With B3LYP-D4/C-PCM, we obtain for the first transition state in the aqueous cleavage of the Si-O bond of Si(OH)F2-OH by two HF (3 further explicit waters, etchant at 1 mol/L, its parts already together, associative path; at this point: Si-F forms and 2 H transfers) an interatomic distance r(Si-O) for the bond to the departing group of 1.627 angstrom, an unsigned wavenumber of the imaginary mode of 253 1/cm, an internuclear distance of the nascent Si–F bond of 2.194 angstrom and an angle θ between the incipient bond and the bond to the leaving group (LG) of 85 degrees.
With B3LYP-D4/C-PCM, we obtain for Si(OH)F2-OSi(OH)3 + OH⁻ + N(CH3)4⁺ in water, first intermediate of Si-O bond cleavage (cluster model of SiO2) (3 further explicit waters, etchant at 1 mol/L, its parts already together, associative path; at this point: adduct) an interatomic distance r(Si-O) for the bond to the departing group of 1.634 angstrom.
Calculations on the first transition state in the aqueous cleavage of the Si-O bond of Si(OH)2-O in the ring Si(OH)2O(SiH2O)3 (a cluster model of SiO2) by H2PO4⁻ (3 further explicit waters, etchant at 1 mol/L, associative path; at this point: Si-O forms) with B3LYP-D4/C-PCM yield an interatomic distance r(Si-O) for the bond to the departing group of 1.647 angstrom, an unsigned wavenumber of the imaginary mode of 120 1/cm, an internuclear distance of the nascent Si–O bond of 2.253 angstrom and an angle θ between the incipient bond and the bond to the leaving group (LG) of 81 degrees.
Calculations on the activated complex through which SiH2(OCH3)2 and BH3 exchange ligands in the gas phase to form SiH3OCH3 and BH2OCH3 (along the singlet reaction coordinate) with ωB97X-D3(BJ) yield a breaking Si–O bond length of 2.17 angstrom, a breaking-bond Si-O MBO of 0.34, a breaking B–H bond length of 1.42 angstrom, a breaking-bond B-H MBO of 0.40, a distance between the Si and H atoms of the bond being made of 1.58 angstrom and a Mayer bond order of the incipient Si···H bond of 0.56.
Calculations on TS3 for Si–O cleavage by HF in the SiO2 cluster model Si(OH)3-OSi(OH)3 in aqueous solution (2 further explicit waters, etchant at 1 mol/L, associative path; at this point: Si-O breaks) with B3LYP-D4/C-PCM yield an interatomic distance r(Si-O) for the bond to the departing group of 2.190 angstrom and an unsigned wavenumber of the imaginary mode of 106 1/cm.
With B3LYP-D4/C-PCM, we obtain for the intermediate state in Si-O bond cleavage by OH⁻(aq) in SiO2 represented by the cluster Si(OSiH3)F2-OSiH3 (1 further explicit water, etchant at 1 mol/L, associative path; at this point: adduct) an interatomic distance r(Si-O) for the bond to the departing group of 1.681 angstrom.
Calculations on the second intermediate in the aqueous cleavage of the Si-O bond of Si(OH)2F-OH by HF with H3PO4 (3 further explicit waters, etchant at 1 mol/L, its parts already together, associative path; at this point: adduct) with B3LYP-D4/C-PCM yield an interatomic distance r(Si-O) for the bond to the departing group of 1.682 angstrom.
Calculations on the first intermediate in H3PO4-induced Si–O bond rupture in water for a Si(OH)2F–OSi(OH)3 cluster representing SiO2 (1 further explicit water, etchant at 1 mol/L, associative path; at this point: adduct) with B3LYP-D4/C-PCM yield an interatomic distance r(Si-O) for the bond to the departing group of 1.661 angstrom.
With B3LYP-D4/C-PCM, we obtain for the transition state in the aqueous cleavage of the Si-O bond of SiH(GeH3)2-OH (a cluster model of SiGe) by H3PO4 (3 further explicit waters, etchant at 1 mol/L, direct path with no adduct; at this point: Si-O forms, Si-O breaks and H transfer) an interatomic distance r(Si-O) for the bond to the departing group of 1.864 angstrom, an unsigned wavenumber of the imaginary mode of 523 1/cm, an internuclear distance of the nascent Si–O bond of 2.015 angstrom and an angle θ between the incipient bond and the bond to the leaving group (LG) of 173 degrees.
With B3LYP-D4/C-PCM, we obtain for the first intermediate in the aqueous cleavage of the Si-O bond of SiF3-OAl(OH)3⁻ (a cluster model of a silicate of Al) by HF2⁻ (3 further explicit waters, etchant at 1 mol/L, associative path; at this point: adduct) (remark: continuum solvation is poor at so high a charge) an interatomic distance r(Si-O) for the bond to the departing group of 1.606 angstrom.
Calculations on the third transition state in the aqueous cleavage of the Si-O bond of SiF3-OSiH3 (a cluster model of SiO2) by HF2⁻ (1 further explicit water, etchant at 1 mol/L, associative path; at this point: Si-O breaks and 2 H transfers) with B3LYP-D4/C-PCM yield an interatomic distance r(Si-O) for the bond to the departing group of 2.824 angstrom and an unsigned wavenumber of the imaginary mode of 67 1/cm.
With ωB97X-D3(BJ), we obtain for the transition state of the gas-phase protolysis SiI(OCH3)3 + HI → SiI2(OCH3)2 + CH3OH (singlet path) a breaking Si–O bond length of 1.82 angstrom, a breaking-bond Si-O MBO of 0.75, a breaking H–I bond length of 2.24 angstrom, a breaking-bond H-I MBO of 0.22, a distance between the Si and I atoms of the bond being made of 2.85 angstrom and a Mayer bond order of the incipient Si···I bond of 0.59.